First-principles data

CsNaAu2 [P4/mmm, #123], (110) surface plane, 5.6 Å film by PBEsol => conduction band minimum below the vacuum level 2.8 eV
ScAl2N3 [P-3m1, #164], neutral hydrogen in an interstitial position, 36-atom cell by PBE (remark: doubtful: the moment doesn't fit the electron count, so bands are partly filled on this k-mesh) => total spin moment per cell 0.883 Bohr magnetons, maximum site-projected spin moment 0.129 Bohr magnetons
Mn3NiTi2O8 [R-3m, #166] by SevenNet-0 (machine-learned potential) (remark: not the ground state) => volume per atom 12 Å³/atom
HfPtSe4 [C2/m, #12], 2D slab, 1 layer by HSE06@PBE => computed direct band gap 1.465 eV
zinc blende NbN [F-43m, #216], (110) surface plane, 10.1 Å film by PBE => N(E) within ~0.2 eV of EF 0.608 states/eV per atom
LiAlO2 [P41212], (001) surface, 9.4 Å film by LDA (remark: doubtful: it includes the strain energy of another functional's geometry) => specific surface energy 1.8 J m-2
Pt3TeSSe4 [Cm], neutral Pt vacancy (next to 1 S, 3 Se and 2 Te), 27-atom cell, from the pure elements by LDA (remark: doubtful: it includes the strain energy of another functional's geometry) => formation energy E_f 2.0 eV
CSi7 [R3m, #160], aluminum atom occupying a carbon lattice site, 1 in 4 by GFN1-xTB (tight binding) => N(E) within ~0.4 eV of EF 0.282 states/eV per atom
RuNi2AgAl4 [P4/mmm, #123], neutral nickel vacancy (site 1 of 2), 32-atom cell by PBEsol => N(E) within ~0.4 eV of EF 0.430 states/eV per atom
rhombohedral BiAlO3 by PBE => Γ-point frequency of the computational cell's topmost phonon branch 696.3 cm^-1
NbMoN2 [P-6m2], (11-20) surface, 8.9 Å film by LDA (remark: doubtful: it includes the strain energy of another functional's geometry) => specific surface energy 2.2 J m-2
antifluorite Li2Se by r2SCAN => computed band-gap energy 3.5 eV
MoReS4 [Pm, #6] by PBE+D3(BJ) => N(E) within ~0.2 eV of EF 0.463 states/eV per atom, arithmetic mean of the Voigt and Reuss shear moduli 38.86 GPa, modulus of elasticity (Hill average) 94.74 GPa, Poisson's ratio (Hill) 0.219
In3GaN4 [R3m, #160], (11-20) surface plane, 5.2 Å film by PBEsol => VBM depth below vacuum 5.1 eV
MnFe2Ni9 [P-3m1, #164] by MEAM (force field) => minimum optical phonon frequency ω_min at the Γ point (imaginary modes negative) 132.5 cm^-1
LaCr2BO6 [R32, #155] by PBE => unit-cell parameter a 5.062 angstrom, unit-cell edge length c 14.45 angstrom